Calculations on aniline adsorbed on GaN(10-10), with one NH2 on each top Ga and one H on each top N (adsorbed without dissociation, 1.01/nm²) with r2SCAN+rVV10 yield a shortest H···acceptor distance in an N-H···N hydrogen bond from the adsorbate of 1.96 Å and a largest change in N-H bond length on adsorption of 0.020 Å.
Calculations on interstitial H in a non-crystalline In-Hf-Zn mixed oxide (In:Hf:Zn = 3:1:2 by moles of metal) (number of atoms: 145, sample index: 6, Fermi level: CBM, reference: ½H2) with HSE06 (relaxed in HSE06) (remark: a learned potential made the glass; not checked against measurements) yield a min. E_f over sites (charge state +1) of -1.21 eV and a minimum formation energy across sites in the -1 charge state, excluding non-hydride configurations at -1 of 0.33 eV.
Calculations on the reaction O-Co(iPr-amd)* + HCOOH → O-Co(O2CH)* + HiPr-amd (co-reactant's ligand exchange; following O-H* + Co(iPr-amd)2 → O-Co(iPr-amd)* + HiPr-amd; the grafted Co is bonded to one O and one OH of the surface; iPr-amd = N,N'-diisopropylacetamidinato) on α-cristobalite SiO2(101) with 4.9 single silanols per nm² (1.63 nm² cell) with r2SCAN+rVV10 (remark: the reference surface isn't in its lowest form; the reference surface relaxed to a lower form) yield a length of the newly formed Co-O bond in the product of 2.06 Å.
With HSE06 ΔSCF on r2SCAN geometries, we obtain for the (Al_C–B_C) defect complex in C in No. 227 (charge 0, atom: C with 3 C at 1.50 to 1.52 Å and 1 Al at 1.78 Å, 1.8 Å from the defect) (remark: such values missed their lab check; one k-point can split like atoms by about 0.3 eV) a C 1s core-level binding energy shift from the defect-free crystal of -2.20 eV.
Calculations on one impact of a neutral 25 eV Ar atom on fluorinated monoclinic HfO2(-111) surface with 18.3 F atoms per nm² (incident at 30° from the normal, on a line that passes 1.02 Å from F 1.2 Å above the top and 1.97 Å from F 1.0 Å above the top, slab at 0 K, at the moment of the greatest force on the projectile) with RPBE on r2SCAN geometries (remark: not checked against measurements; one trajectory, not a mean) yield a potential energy referenced to the undisturbed surface and a distant projectile of 7.35 eV.
With r2SCAN with half a core hole, we obtain for the mean spectrum of 56 random O atoms in amorphous indium-zinc oxide (1:2 In:Zn) (without defects, with a broadening of 1 eV, energy calibration based on the measured peak position of ZnO) (remark: not checked against measurements; a learned potential made the glass) a peak absorption cross section at the oxygen K edge (1st peak out of 2) of 0.95 Mb and an O K-edge absorption cross section at the 2nd of 2 peaks of 0.92 Mb.
With DFT-PBEsol, we obtain for RuSi in Pm-3m (in compression along [100], other stresses relaxed) a true stress in compression at 0.8% strain of 3.86 GPa, a true stress in compression at 2% strain of 10.1 GPa, a true stress in compression at 4% strain of 21.6 GPa, a true stress in compression at 6% strain of 34.8 GPa, a true stress in compression at 8% strain of 49.2 GPa and a true stress in compression at 10% strain of 64.3 GPa.
Calculations on (Be, Sn) co-doped layered hexagonal GaN with 12.5% Be and 12.5% Sn on the cation sites, layers held flat (0 GPa, Ga36Be6Sn6N48 quasirandom supercell, single configuration) with HSE06 on r2SCAN+rVV10 geometries (remark: not checked against measurements) yield a valence-band maximum relative to that of the wurtzite phase, aligned at the anions of 0.75 eV and a conduction-band offset relative to the wurtzite phase, aligned at the anions of 0.09 eV.
With rev-vdW-DF2, we obtain for Cl(ads) on tetragonal WSi2(112) with Si termination and 16.9 F(ads) per nm² already present (surface cell area 1.24 nm²) (remark: the surface itself rearranges; the layer rearranges into a higher form than its reference, and a lower one may exist; the layer has a lower arrangement that the search missed; may include a further rebuilding of the surface) a Bader charge on the adsorbate (net) of -0.66 e, an adsorption-induced work function shift Δφ of -0.40 eV and a highest harmonic wavenumber of the adsorbate of 373 1/cm.
With rev-vdW-DF2, we obtain for the reaction Pt(CH3)2(CO)2* → Pt(CH3)2(CO)* + CO* on Si-terminated PtSi(011) (axes b < a < c) precovered with 2.5 H per nm² (surface cell area 1.58 nm²) (remark: this method missed its lab check on clean surfaces' barriers; only an estimate, as no saddle converged) an E_TS relative to the gas-phase reactant of -0.94 eV and a ΔE_TS relative to the clean surface (gas-phase reference for both) of -0.12 eV.
Calculations on the band of the wag of NH2 bonded to Hf and Si (mixed with the symmetric N-C stretch of CH3 bonded to N; one mode per cell) at the reacting site after the step N-H* + Hf(NMe2)4 → N-Hf(NMe2)3* + HNMe2 on (10-10) face of beta-Si3N4 carrying 4.5 NH2 sites and 4.5 NH sites per nm² (cell area 1.3 nm²) with r2SCAN+rVV10 (remark: the product may have lower forms) yield a relative contribution of the named vibration to the band of 47 %.
With rev-vdW-DF2, we obtain for SiH2I2* on Si-terminated TaSi2(10-12) precovered by CH3* at 7.9 nm⁻² (surface cell area 1.53 nm²) (remark: this method missed its lab check on clean surfaces; the surface itself rearranges; an adsorbed state may be short-lived; it may split as it lands; the layer has a lower arrangement that the search missed) an E_ads (negative if bound) of -0.45 eV.
With ωB97M-V/SMD//B3LYP-D4, we obtain for the aqueous reaction in which the HO2⁻ anion oxidizes the silicon–germanium bond of the SiGe model cluster Si(OH)F2-GeH3 (3 additional explicit water molecules, 1 M etchant, stepwise oxidation) (remark: this method missed its lab check) an electronic energy ΔE of the prereaction complex referenced to the free reactants of -90.7 kJ/mol, a ΔE_elec of the intermediate (adduct) vs. separated reactants of -109.2 kJ/mol, a TS2 electronic energy relative to separated reactants (Ge-O forms, Si-Ge breaks, O-O breaks, H transfer) of -74.3 kJ/mol and an electronic energy ΔE of the product complex referenced to the free reactants of -587.6 kJ/mol.
Calculations on (Na, Al)-codoped w-ZnO with Na on 8.33% and Al on 8.33% of cation sites (zero external stress, single Zn40Na4Al4O48 SQS cell, concerted ferroelectric switching via layered hexagonal geometry) with r2SCAN+rVV10 (remark: this method missed its lab check; real films switch at far lower fields) yield a homogeneous-switching coercive field from the path's steepest slope, forward of 14.9 MV/cm and an intrinsic coercive field from max. dE/dP along the path, backward switching of 15.2 MV/cm.
Calculations on a parallel bilayer of H-WTe2 on ZrS2 in AbC BcB stacking (sites lettered from the bottom, anions in capitals, strained to a common lattice) with optB86b-vdW (remark: not checked against measurements; rough, as the gap is nearly or fully closed) yield an electrostatic potential difference (vacuum above minus vacuum below) of 568.3 mV, an interlayer shear mode frequency in the rigid-layer approximation of 14.3 1/cm and an ω_LBM (rigid layers) of 32.7 1/cm.
Calculations on thermal ALD of HfN on Hf/N-terminated HfN(100) from HfCpCl3, then (CH3)3CNH2 (doses: 10 Pa for 2 s then 100 Pa for 10 s, with 5 s purges) with a mean-field microkinetic model on optB88-vdW//rev-vdW-DF2 (worse than guessing on published processes) (remark: this model missed its lab check; the model lacks some of a nitride's states, so a lack of growth may be false; growth from the precursor alone may be false; the model has no sink for the precursor's carbon, so any that stays limits growth; no growth of HfN, with solid C favoured; that may be false, as this functional puts deposition too far uphill) yield a net number of Hf atoms deposited per unit area per cycle at 200 °C of 0.00 atoms/nm², a net number of N atoms deposited per unit area per cycle at 200 °C of 0.00 atoms/nm², a net number of Hf atoms deposited per unit area per cycle at 300 °C of 0.00 atoms/nm², a net number of N atoms deposited per unit area per cycle at 300 °C of 0.00 atoms/nm², a net number of Hf atoms deposited per unit area per cycle at 400 °C of 0.00 atoms/nm² and a net number of N atoms deposited per unit area per cycle at 400 °C of 0.00 atoms/nm².